Task: estimate the DFT (PBEsol) result for the point defect P_Se (site 4 of 4) in a sheet of Zr3TaSe8 (4.17% P).
Answer: vacuum work function 5.2 eV